Relaxed structures from a DFT study of As on Ga's site in GaP (F-43m)

They can include metastable forms and reference structures, such as a clean host or a free molecule. Learned potentials proposed many of the starting structures, and made any amorphous part.

A periodic cell (AsGa107P108, charge -1, net moment 1 μB), relaxed in HSE06:
216
Lattice="0 0 16.3558 0 16.3559 0 -16.3559 0 0" pbc="T T T"
Ga -5.454 -0.001 0.004
Ga -13.59 2.707 0.005
Ga -8.179 2.726 0
Ga -2.752 2.707 0.021
Ga -16.337 5.478 0.021
Ga -10.905 5.451 0
Ga -13.629 8.18 0.004
Ga -8.179 8.178 0.002
Ga -10.904 10.907 0
Ga -5.452 10.905 0.002
Ga 0 10.905 0
Ga -8.181 13.63 0
Ga -2.725 13.631 0
Ga -16.337 16.316 0.005
P -14.993 1.363 1.355
P -9.544 1.361 1.361
P -4.124 1.361 1.397
P -12.255 4.088 1.377
P -6.818 4.089 1.367
P -1.36 4.086 1.356
P -14.991 6.849 1.397
P -9.542 6.816 1.365
P -4.084 6.81 1.359
P -12.265 9.545 1.364
P -6.813 9.539 1.365
P -1.364 9.544 1.367
P -14.991 12.27 1.361
P -9.541 12.267 1.364
P -4.09 12.268 1.365
P -12.267 14.993 1.358
P -6.819 14.99 1.364
P -1.362 14.981 1.377
Ga -13.631 0.002 2.72
Ga -8.181 0 2.725
Ga -2.73 0 2.727
Ga -10.895 2.728 2.735
Ga -5.473 2.724 2.748
Ga -0.002 2.728 2.722
Ga -2.718 5.444 2.724
Ga -13.63 5.456 2.727
Ga -8.178 5.453 2.727
Ga -16.354 8.199 2.748
Ga -10.905 8.178 2.727
Ga -5.447 8.173 2.722
Ga -13.63 10.907 2.725
Ga -8.178 10.903 2.726
Ga -2.727 10.904 2.727
Ga -10.906 13.632 2.724
Ga -5.453 13.631 2.727
Ga -0.002 13.621 2.735
P -12.267 1.362 4.088
P -6.829 1.359 4.103
P -1.362 1.362 4.088
P -14.992 4.088 4.088
P -9.535 4.091 4.095
P -4.091 4.089 4.091
P -12.265 6.815 4.093
P -6.813 6.816 4.089
P -1.363 6.817 4.091
P -9.54 9.541 4.089
P -4.09 9.539 4.089
P -14.989 9.555 4.103
P -12.266 12.268 4.089
P -6.815 12.266 4.089
P -1.365 12.261 4.095
P -14.992 14.993 4.088
P -9.542 14.992 4.089
P -4.089 14.991 4.093
Ga -16.353 0.001 5.453
Ga -10.906 -0.001 5.453
Ga -5.451 0 5.455
Ga -13.631 2.724 5.453
Ga -8.185 2.724 5.461
Ga -2.725 2.725 5.453
Ga -10.903 5.452 5.454
Ga -5.45 5.452 5.453
Ga 0.001 5.451 5.453
Ga -13.63 8.177 5.455
Ga -8.177 8.178 5.451
Ga -2.726 8.176 5.453
Ga -16.354 10.911 5.461
Ga -10.904 10.904 5.452
Ga -5.452 10.903 5.451
Ga -13.629 13.632 5.453
Ga -8.178 13.63 5.452
Ga -2.726 13.629 5.454
P -14.991 1.361 6.818
P -9.546 1.362 6.818
P -4.086 1.361 6.818
P -12.263 4.087 6.813
P -6.818 4.09 6.811
P -1.362 4.088 6.816
P -14.991 6.812 6.818
P -9.54 6.816 6.815
P -4.088 6.814 6.819
P -12.266 9.541 6.816
P -6.814 9.54 6.815
P -1.364 9.544 6.811
P -14.992 12.272 6.818
P -9.54 12.266 6.814
P -4.09 12.266 6.815
P -12.266 14.992 6.814
P -6.815 14.992 6.816
P -1.361 14.989 6.813
Ga -8.18 -0.001 8.178
Ga -2.715 -0.001 8.181
Ga -10.91 2.72 8.184
Ga -5.457 2.727 8.172
Ga 0 2.726 8.187
Ga -13.629 5.441 8.181
Ga -2.723 5.449 8.183
Ga -8.178 5.451 8.177
Ga -10.904 8.177 8.179
Ga -5.451 8.177 8.18
Ga -0.001 8.183 8.172
Ga -13.629 10.906 8.178
Ga -8.178 10.904 8.178
Ga -2.725 10.904 8.177
Ga -16.349 13.636 8.184
Ga -10.904 13.63 8.178
Ga -5.451 13.63 8.179
Ga -13.627 16.353 8.187
P -1.342 1.34 9.543
P -12.269 1.366 9.543
P -6.816 1.361 9.539
P -14.97 4.068 9.543
P -9.538 4.087 9.536
P -4.098 4.085 9.535
P -12.265 6.812 9.539
P -6.817 6.815 9.539
P -1.359 6.824 9.535
P -14.991 9.542 9.539
P -9.541 9.541 9.54
P -4.089 9.543 9.539
P -12.266 12.267 9.54
P -6.815 12.267 9.54
P -1.361 12.264 9.536
P -14.996 14.995 9.543
P -9.541 14.992 9.54
P -4.086 14.991 9.539
Ga -8.18 2.723 10.904
Ga -2.73 2.695 10.869
Ga -10.905 5.441 10.902
Ga -16.325 5.456 10.869
Ga -5.452 5.454 10.906
Ga -13.628 8.178 10.902
Ga -8.18 8.177 10.904
Ga -2.728 8.178 10.906
Ga -16.353 10.906 10.904
Ga -10.904 10.906 10.902
Ga -5.451 10.906 10.904
Ga -13.627 13.639 10.901
Ga -8.18 13.63 10.902
Ga -2.715 13.631 10.902
Ga -10.913 16.353 10.901
Ga -5.452 16.354 10.902
Ga -16.275 0.051 10.956
Ga -13.681 2.645 10.956
P -12.267 4.069 12.243
P -1.448 4.174 12.155
P -1.344 14.993 12.243
P -9.544 1.361 12.265
P -4.09 1.357 12.265
P -6.815 4.088 12.266
P -14.987 6.816 12.265
P -9.543 6.814 12.265
P -4.12 6.846 12.266
P -12.264 9.542 12.265
P -1.362 9.541 12.266
P -6.828 9.554 12.264
P -14.991 12.27 12.265
P -9.545 12.271 12.265
P -4.088 12.268 12.265
P -12.271 14.997 12.27
P -6.816 14.99 12.265
P -15.099 1.469 12.367
Ga -13.685 0.055 13.549
Ga -8.18 0 13.627
Ga -10.911 2.727 13.63
Ga -5.451 2.726 13.632
Ga -13.577 5.469 13.602
Ga -8.179 5.452 13.629
Ga -2.749 5.475 13.617
Ga -10.892 8.189 13.632
Ga -5.472 8.198 13.63
Ga 0 8.177 13.632
Ga -13.63 10.906 13.627
Ga -8.186 10.912 13.629
Ga -2.726 10.904 13.629
Ga -10.911 13.637 13.623
Ga -5.463 13.618 13.632
Ga -0.001 13.637 13.63
Ga -2.743 16.303 13.602
As -0.563 3.289 14.206
P -12.271 1.344 14.971
P -6.816 1.361 14.992
P -9.541 4.089 14.992
P -4.089 4.086 14.991
P -12.249 6.834 14.992
P -6.818 6.818 14.994
P -1.36 6.815 14.991
P -14.991 9.542 14.992
P -9.535 9.548 14.995
P -4.092 9.544 14.994
P -12.264 12.266 14.991
P -6.822 12.261 14.995
P -1.363 12.267 14.992
P -14.974 14.997 14.971
P -9.54 14.99 14.991
P -4.108 14.975 14.992
P -1.472 1.227 15.079
P -14.857 4.198 15.079
Ga -10.909 0.002 16.344
Ga -13.632 13.635 16.344
Ga -5.453 5.445 16.35
Ga -2.719 8.179 16.35

A periodic cell (AsGa107P108, charge +1, net moment 1 μB), relaxed in HSE06:
216
Lattice="0 0 16.3558 0 16.3559 0 -16.3559 0 0" pbc="T T T"
Ga -10.893 0.001 -0.001
Ga -5.465 0 0
Ga -8.178 2.729 0
Ga -2.745 2.745 0.033
Ga -5.453 5.453 0.003
Ga 0 5.465 0
Ga -13.627 8.178 0
Ga -8.177 8.177 0
Ga -2.729 8.178 0
Ga -10.901 10.901 0.002
Ga -0.001 10.893 -0.001
Ga -13.61 13.61 0.023
Ga -8.178 13.627 0
As -16.35 16.35 0.006
P -14.952 1.418 1.404
P -9.539 1.364 1.364
P -4.103 1.364 1.366
P -12.262 4.094 1.367
P -6.817 4.091 1.363
P -1.364 4.103 1.366
P -14.992 6.818 1.364
P -9.54 6.817 1.364
P -4.091 6.817 1.363
P -12.266 9.54 1.363
P -6.817 9.54 1.364
P -1.364 9.539 1.364
P -14.993 12.259 1.363
P -9.54 12.266 1.363
P -4.094 12.262 1.367
P -12.259 14.993 1.363
P -6.818 14.992 1.364
P -1.417 14.953 1.403
Ga -8.178 0 2.728
Ga -10.899 2.727 2.726
Ga -5.463 2.734 2.734
Ga -13.629 5.457 2.726
Ga -8.179 5.455 2.728
Ga -2.734 5.463 2.734
Ga -10.902 8.178 2.727
Ga -5.455 8.179 2.728
Ga 0 8.178 2.728
Ga -13.624 10.897 2.732
Ga -8.178 10.902 2.727
Ga -2.727 10.899 2.726
Ga -16.332 13.61 2.746
Ga -10.897 13.624 2.732
Ga -5.457 13.629 2.726
Ga -13.609 16.333 2.747
Ga -2.754 0.028 2.753
Ga -0.028 2.755 2.753
P -12.265 1.367 4.091
P -6.817 1.363 4.091
P -1.365 1.365 4.1
P -14.989 4.094 4.094
P -9.541 4.09 4.09
P -4.091 4.091 4.091
P -12.266 6.815 4.089
P -6.816 6.816 4.09
P -1.363 6.817 4.091
P -14.993 9.54 4.09
P -9.541 9.541 4.089
P -4.09 9.541 4.09
P -12.266 12.266 4.09
P -6.815 12.266 4.089
P -1.367 12.266 4.09
P -14.993 14.993 4.097
P -9.54 14.993 4.09
P -4.094 14.989 4.094
Ga -5.457 0.002 5.457
Ga -0.001 0.001 5.463
Ga -13.63 2.727 5.457
Ga -8.179 2.728 5.454
Ga -2.734 2.734 5.461
Ga -10.903 5.453 5.453
Ga -5.455 5.455 5.455
Ga -0.002 5.457 5.457
Ga -13.628 8.178 5.453
Ga -8.178 8.178 5.453
Ga -2.728 8.179 5.454
Ga -16.354 10.901 5.455
Ga -10.902 10.902 5.454
Ga -5.453 10.903 5.453
Ga -13.624 13.624 5.459
Ga -8.178 13.628 5.453
Ga -2.727 13.63 5.457
Ga -10.901 16.354 5.455
P -14.992 1.364 6.817
P -9.54 1.364 6.816
P -4.091 1.363 6.817
P -12.266 4.09 6.815
P -6.815 4.089 6.816
P -1.363 4.091 6.817
P -14.992 6.817 6.816
P -9.541 6.815 6.815
P -4.089 6.815 6.816
P -12.266 9.541 6.815
P -6.815 9.541 6.815
P -1.364 9.54 6.815
P -14.993 12.266 6.816
P -9.541 12.266 6.815
P -4.09 12.266 6.815
P -12.266 14.993 6.816
P -6.817 14.992 6.816
P -1.364 14.992 6.817
Ga -13.627 0 8.177
Ga -8.177 0 8.179
Ga -2.729 0 8.177
Ga -10.901 2.728 8.177
Ga -5.453 2.727 8.18
Ga 0 2.729 8.177
Ga -13.628 5.455 8.177
Ga -8.178 5.453 8.178
Ga -2.727 5.453 8.18
Ga -10.903 8.178 8.178
Ga -5.453 8.178 8.178
Ga 0 8.177 8.179
Ga -13.628 10.902 8.178
Ga -8.178 10.903 8.178
Ga -2.728 10.901 8.177
Ga -10.902 13.628 8.178
Ga -5.455 13.628 8.177
Ga 0 13.627 8.177
P -12.265 1.363 9.538
P -6.814 1.363 9.542
P -1.364 1.364 9.538
P -14.993 4.091 9.538
P -9.54 4.089 9.541
P -4.089 4.089 9.543
P -12.266 6.816 9.54
P -6.815 6.815 9.541
P -1.363 6.814 9.542
P -14.992 9.54 9.539
P -9.541 9.541 9.541
P -4.089 9.54 9.541
P -12.266 12.266 9.54
P -6.816 12.266 9.54
P -1.363 12.265 9.538
P -14.992 14.992 9.538
P -9.54 14.992 9.539
P -4.091 14.993 9.538
Ga -10.899 0.002 10.899
Ga 0 0 10.891
Ga -13.622 2.734 10.893
Ga -8.176 2.727 10.903
Ga -2.725 2.725 10.901
Ga -16.353 5.453 10.903
Ga -10.901 5.455 10.901
Ga -5.452 5.452 10.904
Ga -13.628 8.179 10.901
Ga -8.178 8.178 10.903
Ga -2.727 8.176 10.902
Ga -10.903 10.903 10.903
Ga -5.455 10.9 10.901
Ga -0.002 10.899 10.899
Ga -13.629 13.629 10.899
Ga -8.179 13.628 10.901
Ga -2.734 13.622 10.893
Ga -5.453 16.353 10.902
P -14.99 1.364 12.253
P -9.539 1.363 12.265
P -4.087 1.365 12.269
P -12.265 4.091 12.265
P -6.813 4.089 12.267
P -1.365 4.087 12.269
P -14.993 6.817 12.265
P -9.54 6.815 12.266
P -4.089 6.813 12.267
P -12.266 9.541 12.266
P -6.815 9.54 12.266
P -1.363 9.539 12.265
P -14.989 12.262 12.262
P -9.541 12.266 12.266
P -4.091 12.265 12.265
P -12.262 14.989 12.262
P -6.817 14.993 12.265
P -1.364 14.99 12.253
Ga -13.603 0.028 13.601
Ga -8.178 0 13.627
Ga -16.323 2.745 13.611
Ga -10.895 2.734 13.622
Ga -5.455 2.725 13.631
Ga -13.622 5.463 13.622
Ga -8.176 5.453 13.628
Ga -2.725 5.455 13.631
Ga -10.901 8.179 13.628
Ga -5.453 8.176 13.628
Ga 0 8.178 13.627
Ga -13.63 10.899 13.629
Ga -8.179 10.901 13.628
Ga -2.734 10.894 13.622
Ga -10.899 13.63 13.629
Ga -5.463 13.622 13.622
Ga -0.028 13.603 13.601
Ga -2.745 16.323 13.611
P -14.953 14.952 14.938
P -12.256 1.365 14.991
P -6.818 1.364 14.992
P -1.389 1.388 14.967
P -14.99 4.102 14.992
P -9.539 4.091 14.993
P -4.087 4.087 14.991
P -12.265 6.817 14.993
P -6.814 6.814 14.992
P -1.364 6.818 14.992
P -14.992 9.539 14.992
P -9.54 9.54 14.992
P -4.091 9.539 14.993
P -12.266 12.266 14.989
P -6.817 12.265 14.993
P -1.365 12.256 14.99
P -9.539 14.992 14.992
P -4.103 14.99 14.992
Ga -13.603 2.755 16.328
Ga -2.754 13.603 16.327
Ga -10.899 5.457 16.354
Ga -5.457 10.899 16.354

A periodic cell (AsGa107P108, charge +2), relaxed in HSE06:
216
Lattice="0 0 16.3558 0 16.3559 0 -16.3559 0 0" pbc="T T T"
Ga -10.882 0 0
Ga -5.474 0 0
As -0.001 0.002 -0.001
Ga -8.178 2.73 0
Ga -5.45 5.45 0.005
Ga 0 5.474 0
Ga -13.626 8.178 0
Ga -8.178 8.178 0.001
Ga -2.73 8.178 0
Ga -10.906 10.906 0.005
Ga 0.001 10.882 0
Ga -8.177 13.626 0
Ga -2.751 2.751 0.053
Ga -13.605 13.605 0.056
P -15 1.353 1.356
P -9.536 1.364 1.364
P -4.11 1.366 1.365
P -12.279 4.077 1.367
P -6.817 4.091 1.362
P -1.365 4.11 1.365
P -14.991 6.819 1.364
P -9.545 6.811 1.362
P -4.091 6.818 1.362
P -12.264 9.538 1.363
P -6.811 9.545 1.362
P -1.364 9.536 1.365
P -14.989 12.245 1.366
P -9.538 12.264 1.363
P -4.076 12.279 1.367
P -12.245 14.99 1.366
P -6.819 14.992 1.364
P -1.353 15 1.356
Ga -8.177 0 2.73
Ga -2.749 0.054 2.749
Ga -10.898 2.724 2.725
Ga -5.468 2.74 2.74
Ga -0.054 2.749 2.749
Ga -13.631 5.457 2.725
Ga -8.18 5.455 2.728
Ga -2.74 5.468 2.74
Ga -10.9 8.175 2.728
Ga -5.455 8.18 2.728
Ga 0 8.178 2.73
Ga -13.615 10.886 2.741
Ga -8.175 10.9 2.728
Ga -2.724 10.898 2.725
Ga -10.886 13.615 2.741
Ga -5.457 13.631 2.725
Ga -16.3 13.605 2.751
Ga -13.605 16.3 2.751
P -12.279 1.367 4.077
P -6.817 1.362 4.091
P -1.365 1.365 4.11
P -14.988 4.077 4.077
P -9.543 4.088 4.088
P -4.092 4.092 4.092
P -12.268 6.812 4.088
P -6.816 6.816 4.089
P -1.362 6.817 4.091
P -14.993 9.538 4.092
P -9.539 9.539 4.089
P -4.088 9.543 4.088
P -12.262 12.263 4.093
P -6.812 12.268 4.088
P -1.367 12.279 4.077
P -14.989 14.99 4.111
P -9.538 14.993 4.092
P -4.076 14.989 4.077
Ga -5.449 0.004 5.449
Ga -0.004 5.449 5.449
Ga -16.35 10.906 5.45
Ga -10.906 16.351 5.45
Ga 0.001 0 5.474
Ga -13.631 2.724 5.458
Ga -8.18 2.727 5.455
Ga -2.74 2.74 5.468
Ga -10.903 5.452 5.453
Ga -5.457 5.457 5.457
Ga -13.628 8.175 5.456
Ga -8.177 8.178 5.454
Ga -2.727 8.18 5.455
Ga -10.898 10.898 5.458
Ga -5.452 10.903 5.453
Ga -13.615 13.615 5.47
Ga -8.175 13.628 5.456
Ga -2.724 13.631 5.458
P -14.991 1.364 6.82
P -9.545 1.362 6.811
P -4.091 1.363 6.817
P -12.268 4.088 6.813
P -6.816 4.089 6.816
P -1.362 4.091 6.817
P -14.994 6.811 6.811
P -9.541 6.815 6.815
P -4.089 6.817 6.816
P -12.267 9.539 6.817
P -6.814 9.541 6.815
P -1.362 9.545 6.811
P -14.993 12.264 6.818
P -9.539 12.267 6.817
P -4.088 12.268 6.813
P -12.264 14.993 6.818
P -6.811 14.994 6.811
P -1.364 14.992 6.82
Ga -13.626 0 8.178
Ga -8.178 -0.001 8.178
Ga -2.73 0 8.178
Ga -10.901 2.727 8.176
Ga -5.455 2.728 8.179
Ga 0 2.73 8.178
Ga -13.628 5.455 8.176
Ga -8.178 5.454 8.178
Ga -2.728 5.455 8.179
Ga -10.902 8.178 8.178
Ga -5.454 8.178 8.178
Ga 0.001 8.178 8.178
Ga -13.628 10.9 8.181
Ga -8.177 10.902 8.178
Ga -2.727 10.901 8.176
Ga -10.9 13.628 8.181
Ga -5.455 13.628 8.176
Ga 0 13.626 8.178
P -12.265 1.362 9.539
P -6.812 1.363 9.544
P -1.365 1.365 9.536
P -14.993 4.091 9.538
P -9.54 4.089 9.539
P -4.089 4.089 9.542
P -12.267 6.816 9.54
P -6.815 6.815 9.541
P -1.362 6.812 9.544
P -14.994 9.545 9.545
P -9.541 9.541 9.541
P -4.089 9.54 9.539
P -12.268 12.268 9.544
P -6.816 12.267 9.54
P -1.362 12.265 9.539
P -14.991 14.992 9.537
P -9.545 14.994 9.545
P -4.091 14.994 9.538
Ga -10.907 0.004 10.907
Ga 0 0 10.882
Ga -13.616 2.74 10.888
Ga -8.176 2.728 10.901
Ga -2.725 2.725 10.897
Ga -16.351 5.45 10.906
Ga -10.899 5.457 10.899
Ga -5.453 5.453 10.903
Ga -13.628 8.18 10.901
Ga -8.178 8.178 10.902
Ga -2.728 8.177 10.901
Ga -10.903 10.903 10.903
Ga -5.457 10.899 10.899
Ga -0.004 10.907 10.907
Ga -13.631 13.631 10.899
Ga -8.18 13.628 10.901
Ga -2.74 13.616 10.888
Ga -5.45 16.351 10.906
P -14.991 1.366 12.246
P -1.365 14.991 12.246
P -9.539 1.363 12.265
P -4.078 1.369 12.277
P -12.264 4.092 12.263
P -6.814 4.089 12.267
P -1.369 4.079 12.277
P -14.993 6.818 12.265
P -9.54 6.817 12.267
P -4.089 6.814 12.267
P -12.268 9.543 12.268
P -6.816 9.54 12.267
P -1.362 9.539 12.265
P -14.988 12.279 12.279
P -9.543 12.268 12.268
P -4.092 12.264 12.263
P -12.279 14.989 12.279
P -6.817 14.994 12.265
Ga -8.178 0 13.626
Ga -13.606 0.054 13.607
Ga -10.888 2.74 13.616
Ga -5.459 2.725 13.631
Ga -16.302 2.751 13.605
Ga -13.616 5.468 13.616
Ga -8.176 5.455 13.628
Ga -2.725 5.459 13.631
Ga -10.901 8.18 13.628
Ga -5.455 8.177 13.628
Ga 0 8.178 13.626
Ga -13.631 10.898 13.632
Ga -8.18 10.901 13.629
Ga -2.74 10.888 13.616
Ga -10.898 13.631 13.632
Ga -5.468 13.616 13.616
Ga -0.054 13.607 13.607
Ga -2.751 16.303 13.605
P -12.246 1.365 14.991
P -6.82 1.365 14.991
P -1.357 1.357 14.999
P -14.991 4.11 14.99
P -9.539 4.091 14.993
P -4.078 4.079 14.987
P -12.265 6.817 14.994
P -6.812 6.812 14.993
P -1.365 6.82 14.991
P -14.991 9.536 14.992
P -9.545 9.545 14.994
P -4.091 9.539 14.993
P -1.365 12.246 14.991
P -12.279 12.279 14.989
P -6.817 12.265 14.994
P -15 15 15.003
P -9.536 14.992 14.992
P -4.11 14.991 14.99
Ga -13.606 2.749 16.302
Ga -2.749 13.607 16.302
Ga -10.907 5.449 16.352
Ga -5.449 10.907 16.352

A periodic cell (AsGa107P108, charge +2), relaxed in HSE06:
216
Lattice="0 0 16.3558 0 16.3559 0 -16.3559 0 0" pbc="T T T"
Ga -10.882 0 0
Ga -5.474 0.001 0
As -0.001 0.002 -0.002
Ga -8.178 2.73 0
Ga -5.45 5.45 0.005
Ga 0 5.474 0
Ga -13.626 8.178 0
Ga -8.178 8.178 0.001
Ga -2.73 8.178 0
Ga -10.906 10.906 0.005
Ga 0 10.882 0
Ga -8.178 13.626 0
Ga -2.751 2.751 0.053
Ga -13.605 13.606 0.056
P -15 1.354 1.356
P -9.536 1.364 1.364
P -4.11 1.366 1.365
P -12.279 4.077 1.367
P -6.818 4.091 1.362
P -1.366 4.11 1.365
P -14.992 6.819 1.364
P -9.545 6.811 1.362
P -4.091 6.818 1.362
P -12.265 9.538 1.363
P -6.811 9.545 1.362
P -1.364 9.537 1.364
P -14.99 12.245 1.366
P -9.538 12.265 1.363
P -4.077 12.279 1.367
P -12.245 14.99 1.366
P -6.819 14.992 1.364
P -1.353 15.001 1.355
Ga -8.178 0 2.73
Ga -2.75 0.055 2.749
Ga -10.898 2.725 2.724
Ga -5.469 2.74 2.74
Ga -0.055 2.75 2.749
Ga -13.631 5.458 2.725
Ga -8.18 5.455 2.728
Ga -2.74 5.469 2.74
Ga -10.9 8.175 2.728
Ga -5.455 8.18 2.728
Ga 0 8.178 2.73
Ga -13.615 10.887 2.741
Ga -8.175 10.901 2.728
Ga -2.725 10.898 2.724
Ga -10.887 13.615 2.741
Ga -5.458 13.631 2.725
Ga -16.3 13.606 2.75
Ga -13.605 16.3 2.75
P -12.279 1.367 4.077
P -6.817 1.363 4.091
P -1.365 1.365 4.11
P -14.989 4.077 4.077
P -9.543 4.088 4.088
P -4.093 4.093 4.092
P -12.268 6.813 4.088
P -6.816 6.816 4.089
P -1.362 6.817 4.091
P -14.993 9.538 4.091
P -9.539 9.54 4.089
P -4.088 9.543 4.088
P -12.263 12.263 4.093
P -6.813 12.268 4.088
P -1.367 12.279 4.077
P -14.99 14.99 4.111
P -9.538 14.993 4.091
P -4.077 14.989 4.077
Ga -5.449 0.004 5.449
Ga -0.004 5.45 5.449
Ga -16.351 10.906 5.45
Ga -10.906 16.351 5.45
Ga 0 0 5.474
Ga -13.631 2.725 5.458
Ga -8.18 2.728 5.455
Ga -2.74 2.74 5.468
Ga -10.903 5.453 5.453
Ga -5.457 5.457 5.457
Ga -13.628 8.175 5.455
Ga -8.178 8.178 5.454
Ga -2.728 8.18 5.455
Ga -10.898 10.898 5.458
Ga -5.453 10.903 5.453
Ga -13.615 13.615 5.469
Ga -8.175 13.628 5.455
Ga -2.725 13.632 5.458
P -14.992 1.364 6.819
P -9.545 1.362 6.811
P -4.091 1.363 6.817
P -12.268 4.088 6.813
P -6.817 4.089 6.816
P -1.363 4.091 6.817
P -14.994 6.811 6.811
P -9.541 6.815 6.814
P -4.089 6.817 6.816
P -12.267 9.54 6.816
P -6.815 9.542 6.814
P -1.362 9.545 6.811
P -14.993 12.265 6.818
P -9.539 12.267 6.816
P -4.088 12.268 6.813
P -12.265 14.993 6.818
P -6.811 14.994 6.811
P -1.364 14.992 6.819
Ga -13.626 0 8.178
Ga -8.178 -0.001 8.178
Ga -2.73 0 8.177
Ga -10.901 2.728 8.176
Ga -5.455 2.728 8.179
Ga 0 2.73 8.177
Ga -13.628 5.455 8.176
Ga -8.178 5.454 8.178
Ga -2.728 5.456 8.179
Ga -10.902 8.178 8.178
Ga -5.454 8.178 8.178
Ga 0.001 8.178 8.178
Ga -13.628 10.901 8.181
Ga -8.178 10.902 8.178
Ga -2.728 10.901 8.176
Ga -10.9 13.628 8.181
Ga -5.455 13.628 8.176
Ga 0 13.626 8.178
P -12.265 1.362 9.539
P -6.812 1.363 9.544
P -1.365 1.365 9.536
P -14.994 4.091 9.538
P -9.54 4.089 9.539
P -4.089 4.089 9.542
P -12.267 6.816 9.54
P -6.815 6.815 9.541
P -1.363 6.812 9.544
P -14.994 9.545 9.545
P -9.541 9.542 9.541
P -4.089 9.54 9.539
P -12.268 12.268 9.543
P -6.816 12.267 9.54
P -1.362 12.265 9.539
P -14.992 14.992 9.537
P -9.545 14.994 9.545
P -4.091 14.994 9.538
Ga -10.907 0.004 10.906
Ga 0 0.001 10.882
Ga -13.616 2.74 10.887
Ga -8.177 2.728 10.9
Ga -2.726 2.726 10.896
Ga -16.351 5.45 10.906
Ga -10.899 5.457 10.899
Ga -5.453 5.454 10.902
Ga -13.628 8.18 10.901
Ga -8.178 8.178 10.902
Ga -2.728 8.177 10.9
Ga -10.903 10.903 10.903
Ga -5.457 10.899 10.899
Ga -0.004 10.907 10.906
Ga -13.631 13.631 10.898
Ga -8.18 13.628 10.901
Ga -2.74 13.616 10.887
Ga -5.45 16.351 10.906
P -14.991 1.366 12.246
P -1.366 14.991 12.246
P -9.539 1.363 12.265
P -4.079 1.369 12.277
P -12.264 4.093 12.263
P -6.814 4.089 12.267
P -1.369 4.079 12.277
P -14.994 6.818 12.265
P -9.54 6.817 12.267
P -4.089 6.814 12.267
P -12.268 9.543 12.268
P -6.817 9.54 12.267
P -1.363 9.539 12.265
P -14.989 12.279 12.279
P -9.543 12.268 12.268
P -4.093 12.264 12.263
P -12.279 14.989 12.279
P -6.818 14.994 12.265
Ga -8.178 0 13.626
Ga -13.607 0.055 13.606
Ga -10.888 2.74 13.616
Ga -5.459 2.726 13.63
Ga -16.303 2.751 13.605
Ga -13.616 5.469 13.616
Ga -8.177 5.455 13.628
Ga -2.726 5.46 13.63
Ga -10.901 8.18 13.628
Ga -5.455 8.177 13.628
Ga 0 8.178 13.626
Ga -13.631 10.898 13.631
Ga -8.18 10.901 13.628
Ga -2.74 10.888 13.616
Ga -10.898 13.632 13.631
Ga -5.469 13.616 13.616
Ga -0.055 13.607 13.606
Ga -2.751 16.303 13.605
P -12.246 1.365 14.991
P -6.82 1.365 14.991
P -1.357 1.357 14.999
P -14.991 4.11 14.99
P -9.539 4.091 14.993
P -4.079 4.079 14.987
P -12.265 6.817 14.993
P -6.812 6.812 14.993
P -1.365 6.82 14.991
P -14.992 9.537 14.992
P -9.545 9.545 14.994
P -4.091 9.539 14.993
P -1.365 12.246 14.991
P -12.279 12.279 14.989
P -6.817 12.265 14.993
P -15 15 15.002
P -9.536 14.992 14.992
P -4.11 14.991 14.99
Ga -13.606 2.75 16.301
Ga -2.75 13.607 16.301
Ga -10.907 5.45 16.352
Ga -5.449 10.907 16.352
